DFT (r2SCAN) predicts that a-Ti₀.₅₀Si₀.₅₀/Si contact sample #2 with Si-site Ga in the film (site #5, neighbors 6 × Ti, 3 × Si) has a volume increase due to the dopant of 0.517 Å^3, an energy left over after taking out the dopant atom of 0.00044 eV and an abs(ΔV) remaining after removal of the dopant of 0.12 Å^3. CCSD(T) (PySCF, basis: cc-pV(T+d)Z) gives the insertion of AlF into the H₃Si–OH bond a barrier to insertion of 53.64 kJ mol⁻¹. r2SCAN (our DFT code, on a learned potential's structure, grain ang: 16, mesh ang: 48, relaxed ang: 11) gives a Σ5(210) CSL boundary in Cu decorated with S at interstice no. 1 a mean segregation energy ΔE_seg per point defect of -1.20 eV and a grain boundary formation energy of -0.34 J/m². r2SCAN (our DFT code, mesh ang: 32, transmission mesh ang: 130) predicts that a Σ17(223) Co grain boundary doped interstitially with C at position 1 has a grain boundary specific resistivity of 0.829 fΩ m². DFT (r2SCAN) gives a Σ11(113) grain boundary in iridium with phosphorus replacing the host atom at the small-volume site a mean segregation energy ΔE_seg per point defect of -1.46 eV and an excess volume ΔV/A of 1.11 Å. r2SCAN (our DFT code, on a learned potential's structure) gives the Ru(11-23) GB a grain boundary specific resistivity of 0.62 fΩ m². BEEF-vdW (VASP) gives oxygen on Nb(110), after 13.1 L of O2 at 400 K a chemisorption energy of the last oxygen atoms added of -3.38 eV and a ⟨E_ads(O)⟩ of -4.22 eV. HSE06+SOC gives Ga for Ge in plane 1 (site 3, with 1 Ti, 2 Ge and 1 Si as neighbours) at a contact of amorphous Ti0.33(Si,Ge)0.67 on Si0.5Ge0.5, sample 2 a segregation energy E_seg from the bulk of -0.4 eV and a shift in the Schottky barrier for electrons of 0.157 eV. HSE06 (VASP) gives an O-covered Cu monolayer on Cu/Co(0001) under a strain of +3% a differential O adsorption energy from 1/2 to 1 ML of 2.14 eV. r2SCAN (VASP, unrelaxed) gives P substituting for Ge in plane 5 (site 3, 2 Ge and 2 Si neighbors) at the a-Ti₀.₅₀(Si,Ge)0.50/Si₀.₅Ge₀.₅ interface, sample 22 a segregation energy E_seg from the bulk of -0.23 eV and a shift in the Schottky barrier for electrons of -0.860 eV. PET-MAD (a learned potential) gives O/Pt(111) (ε = +2.5%) an O chemisorption energy at 1/4 ML of -2.30 eV, an adsorption energy of oxygen on increasing the coverage from 1/4 to 1/2 ML of -1.70 eV, a differential O adsorption energy from 1/2 to 1 ML of -0.71 eV and an out-of-plane O vibration frequency at 1/4 monolayer of 424 cm⁻¹. CCSD(T) at the basis limit predicts that H₃Si–Cl bond activation via BBr insertion has a barrier to insertion of 28.56 kJ mol⁻¹ and a product energy relative to separated reactants of -236.71 kJ mol⁻¹. HSE06 (VASP, on relaxed structures) predicts that the H jump along Si(0)-Si(2+)-O in model A of the SiO₂/Si(001) interface (entry 20, Si-Si distance 2.36 Å, Si-O-Si angle 139°) with a net charge of +1 has an energy after the jump minus energy before of -0.170 eV. BEEF-vdW (VASP) gives oxygen on a monolayer of Tc on Pd(111) at +2% strain an O chemisorption energy at 1/4 ML of -3.86 eV. the mean of r2SCAN and BEEF-vdW gives atomic oxygen on the Ir monolayer supported on Ag(111) an O chemisorption energy at 1/4 ML of -3.08 eV and an energy change on swapping the surface and subsurface layers under oxygen of 0.77 eV per atom. kinetic Monte Carlo on the mean of r2SCAN and BEEF-vdW predicts that the O/Rh(111) system after a total O₂ exposure of 30 L at T = 200 K has an O coverage of 0.41 ML.